compound & space group & system & functional & remark & result \\
\hline
adsorbed HCl splitting into Cl* and H* on the Al/Co-terminated CoAl (110) facet precovered with 7.7 Cl per nm² & - & A = 0.91 nm² & harmonic transition-state theory on optB88-vdW//rev-vdW-DF2 & the same calculation in rev-vdW-DF2 missed its lab check on clean surfaces' barriers; the saddle is mainly another motion than the bond's breaking & log10 of the forward rate constant in s⁻¹ (200 °C) 9.2; log10 of the forward rate constant in s⁻¹ (300 °C) 9.7; log10 of the forward rate constant in s⁻¹ (400 °C) 10.0; log10 of the backward rate constant in s⁻¹ (300 °C, per site at unit coverages) 1.2 \\
aqueous conversion of [TiO(C2H3NO2)(OH)2]²⁻ (distorted square pyramidal, singlet, ligand bound by 1 O on N and 1 carbonyl O) to [Ti(C2H3NO2)(OH)4]²⁻ (octahedral, singlet, ligand bound by 1 O on N and 1 carbonyl O) & - & balanced by liquid water; ligand, in any protonation state: acetohydroxamate & LC-ωPBE-D3(BJ)/SMD//B3LYP-D4 with no outer waters & not checked against measurements & standard Gibbs energy change at 25 °C 21.2 kJ/mol \\
Cl on N's site beside Cl on N's site in free-standing monolayer h-BN & - & - & r²SCAN+rVV10 & the same atoms are lower as another defect; the conduction band edge is a weakly bound state; such values missed their lab check & transition level below conduction band (0/-1) 1.15 eV \\
monolayer SnGeSeTe in the SnS structure (Ge, Te above, Sn, Se below) & - & homogeneous polarization reversal with the lattice held fixed & DFT-r2SCAN & not checked against measurements & switching barrier 142.23 meV per 4-atom cell \\
the reaction Al(CH2CHCH2)(CH3)* → Al(CH2CHCH2)* + CH3* on Al-terminated NiAl(100) & - & - & rev-vdW-DF2 & - & Al-C distance in the transition state (breaking bond) 3.49 Å; magnitude of the transition state's imaginary frequency (rigid slab) 54 cm-1; net Bader charge on the adsorbate in the transition state -2.01 e; zero-point correction to the forward barrier -0.03 eV \\
ZrN & Fm-3m & La migration by the vacancy mechanism, on Zr's site, paired with a vacancy of Zr & DFT-r2SCAN & - & Bader charge of La (at the transition state) 1.51 e; magnetic moment of La (at the transition state) 0 μB; relaxation volume (at the transition state) 15.2 Å³; shortest La-N distance (at the transition state) 2.40 Å \\
Zn$_2$SnO$_4$ (P$_{4122}$) doped with 1.5×10^21 cm^-3 Cl on O sites (3.12% substitution) & - & neutral dopants in a periodic supercell, site with 3 Zn and 1 Sn neighbours, lattice fixed at the undoped host's r2SCAN values, site symmetry 1, without spin-orbit coupling & LAK on r²SCAN geometries & not checked against measurements & band velocity relative to the undoped band's (corrected for the array's band folding, at the Fermi surface) 0.98; spectral weight kept by the unfolded band (at the Fermi surface) 96 %; share of the band on Cl (at the Fermi surface) 1.9 %; share of the band on the replaced atom before doping (at the Fermi surface) 1.6 % \\
polar o-Hf$_{0.5}$Zr$_{0.5}$O$_2$ co-doped with cation-site Sc (3.12%) and anion-site F (1.56%) & - & stress-free, Zr$_{16}$Hf$_{15}$ScO$_{63}$F SQS supercell, one configuration & DFT-r2SCAN & not checked against measurements & mean optical permittivity 4.84 \\